Simulation summary

## tetragonal Al$_{2}$CoRu$_{2}$ (space group I4/mmm)
AM05 results
net magnetization: 0.54 μ_B/atom

## tetragonal Ga$_{2}$MnPd (space group P4/mmm)
PBEsol+SOC results
remark: not the ground state
net magnetization: 0.51 μ_B/atom

## cubic Co$_{4}$MnNb (space group F$\bar{4}$3m)
vdW-DF2 results
net magnetization: 1.26 μ_B/atom

## triclinic CrPt$_{4}$ (space group P$\bar{1}$), (100) in-plane biaxial strain of -1.2%
r²SCAN results
net magnetization: 0.00 μ_B/atom

## CoNiFe6 (space group Cmmm), +4.5% shear strain between [010] and [100]
HSE06 results
net magnetization: 2.51 μ_B/atom

## monoclinic CoF$_{4}$Pb (space group C2/m)
PBEsol results
net magnetization: 0.50 μ_B/atom

## NaOsBr6 (space group R-3m), at 1 GPa
r²SCAN results
net magnetization: 0.38 μ_B/atom

## orthorhombic Co$_{3}$IrNi$_{2}$Ru$_{2}$ (space group Pmmm), (001) in-plane biaxial strain of +0.75%
PBEsol results
net magnetization: 0.71 μ_B/atom

## tetragonal Ge$_{2}$Mn$_{2}$Tm (space group I4/mmm), (110) in-plane biaxial strain of +3%
PBEsol results
net magnetization: 1.11 μ_B/atom

## V3NbFe2 (space group P4/mmm)
r²SCAN results
remark: doubtful
net magnetization: 0.06 μ_B/atom

## tetragonal Cd$_{2}$FePt$_{3}$ (space group P4/mmm), constrained to the FePt$_{3}$Zn$_{2}$ lattice
HSE12s results
net magnetization: 0.70 μ_B/atom

## Hf2VS6 (space group R-3)
r²SCAN+D3(BJ) results
net magnetization: 0.11 μ_B/atom